DFT results

Formula  System  Method  Remark  Result
amorphous Al2O3 with 7.2×10¹⁴ OH/cm²  reaction O-H* + GaCl3 → O-GaCl2* + HCl at a full inhibitor layer of (dimethylamino)trimethylsilane (bound by SiMe3(NMe2) + H* → SiC3H9* + C2H7N; 2.7 per nm²), less one molecule per cell,, lateral cell area 1.11 nm², under 10 Pa of gas  transition-state theory on ωB97M-V//r2SCAN+rVV10  not checked against measurements; from a constrained structure, not a true saddle; one patch of a glass that a learned potential made; the slab has a lower form; the true top may be higher; with estimated vibrations  log10(r_net / s⁻¹) per site at 150 °C, competing reactions neglected -3.1; log10(r_net / s⁻¹) per site at 250 °C, competing reactions neglected 0.0; log10(r_net / s⁻¹) per site at 350 °C, competing reactions neglected 2.1
hydroxylated monoclinic ZrO2(-111) facet bearing 4.5 bridging OH groups per square nanometer  reaction O-H* + MoCl5 → O-MoCl4* + HCl at a full inhibitor layer of bis(dimethylamino)dimethylsilane (bound by SiMe2(NMe2)2 + H* → SiC4H12N* + C2H7N; 2.3 per nm²), less one molecule per cell,, lateral cell area 1.33 nm², under 10 Pa of gas  transition-state theory on optB88-vdW//r2SCAN+rVV10  not checked against measurements; with estimated vibrations  log10(r_net / s⁻¹) per site at 250 °C, competing reactions neglected -1.5; log10(r_net / s⁻¹) per site at 400 °C, competing reactions neglected 1.9; log10(r_net / s⁻¹) per site at 550 °C, competing reactions neglected 3.7
dried a-SiO2 with strained, exposed Si sites and 1.4 free OH/nm²  reaction [C6H5N]H* + MoO2Cl2 → [C6H5N]MoO2Cl* + HCl at a full inhibitor layer of aniline (bound by aniline → C6H6N* + H*; 1.4 per nm²), lateral cell area 1.45 nm², under 10 Pa of gas  transition-state theory on optB88-vdW//r2SCAN+rVV10  not checked against measurements; one patch of a glass that a learned potential made; the slab has a lower form; with estimated vibrations  log10(r_net / s⁻¹) per site at 250 °C, competing reactions neglected -5.4; log10(r_net / s⁻¹) per site at 400 °C, competing reactions neglected -4.5; log10(r_net / s⁻¹) per site at 550 °C, competing reactions neglected -3.9
a-Si3N4 with 4.3 NH2/nm² and 4.3 NH/nm²  reaction Ru(tmm)(CO)3 → Ru(tmm)(CO)2* + CO (Ru(tmm)(CO)3 = tricarbonyl(trimethylenemethane)ruthenium) at a full inhibitor layer of benzenethiol (bound by PhSH + NH2* → C6H5S* + NH3; 3.4 per nm²), less one molecule per cell,, lateral cell area 1.16 nm², under 10 Pa of gas  transition-state theory on optB88-vdW//r2SCAN+rVV10  not checked against measurements; an unconfirmed saddle; its edge-sharing tetrahedra may be unusually reactive; one patch of a glass that a learned potential made; the slab has a lower form; with estimated vibrations  log10(r_net / s⁻¹) per site at 150 °C, competing reactions neglected -17.2; log10(r_net / s⁻¹) per site at 250 °C, competing reactions neglected -13.9; log10(r_net / s⁻¹) per site at 350 °C, competing reactions neglected -11.7
amorphous HfO2 with 6.7×10¹⁴ OH/cm²  reaction [C4H10O3P]* + Ru(tmm)(CO)3 → [C4H10O3P]Ru(tmm)(CO)2* + CO (Ru(tmm)(CO)3 = tricarbonyl(trimethylenemethane)ruthenium) at a full inhibitor layer of butylphosphonic acid (bound by BuPO3H2 + OH* → PC4H10O3* + H2O; 3.3 per nm²), less one molecule per cell,, lateral cell area 1.19 nm², under 10 Pa of gas  transition-state theory on HSE06-D3(BJ)//r2SCAN+rVV10  not checked against measurements; an unconfirmed saddle; one patch of a glass that a learned potential made; the separated products may be too high; with estimated vibrations  log10(r_net / s⁻¹) per site at 150 °C, competing reactions neglected -12.8; log10(r_net / s⁻¹) per site at 250 °C, competing reactions neglected -10.5; log10(r_net / s⁻¹) per site at 350 °C, competing reactions neglected -8.8
clean Mo(110)  reaction [C2H5S]* + MoO2Cl2 → Cl* + [C2H5S]MoO2Cl* at a full inhibitor layer of ethanethiol (bound by EtSH → C2H5S* + ½ H2; 5.9 per nm²), lateral cell area 1.54 nm², under 10 Pa of gas  transition-state theory on rev-vdW-DF2//r2SCAN+rVV10  not checked against measurements; from a constrained structure, not a true saddle; its electronic state is in doubt; the adsorbed precursor is ionized, so this holds only at about one per cell; the product can fall back, so it assumes a further step that takes 1 s; the top may be a constrained point on the way into the layer; with estimated vibrations  log10(r_net / s⁻¹) per site at 250 °C, competing reactions neglected -6.0; log10(r_net / s⁻¹) per site at 400 °C, competing reactions neglected -6.4; log10(r_net / s⁻¹) per site at 550 °C, competing reactions neglected -7.8
clean Cu(111)  reaction Hf(NMe2)4 → Hf(NMe2)3* + NMe2* (Hf(NMe2)4 = tetrakis(dimethylamido)hafnium) at a full inhibitor layer of butylphosphonic acid (bound by BuPO3H2 → PC4H10O3* + ½ H2; 5.4 per nm²), lateral cell area 1.48 nm², under 10 Pa of gas  transition-state theory on rev-vdW-DF2//r2SCAN+rVV10  not checked against measurements; a surface atom is drawn up, over an unknown barrier; from a constrained structure, not a true saddle; its electronic state is in doubt; the final products' energy is unknown; with estimated vibrations  log10(r_net / s⁻¹) per site at 150 °C, competing reactions neglected -46.9; log10(r_net / s⁻¹) per site at 250 °C, competing reactions neglected -39.0; log10(r_net / s⁻¹) per site at 350 °C, competing reactions neglected -33.6
bare W(110)  reaction BuPO3H2 → C4H10O3P* + H* (by C-H scission; BuPO3H2 = butylphosphonic acid), 1.13 nm² cell, gas at 10 Pa  transition-state theory on r2SCAN+rVV10  this method missed its lab check on sticking probabilities; assumes that the H is carried off; with estimated vibrations  log10(r_net / s⁻¹) per site at 150 °C, competing reactions neglected 4.3; log10(r_net / s⁻¹) per site at 250 °C, competing reactions neglected 4.3; log10(r_net / s⁻¹) per site at 350 °C, competing reactions neglected 4.3; log10(r_net / s⁻¹) per site at 450 °C, competing reactions neglected 4.2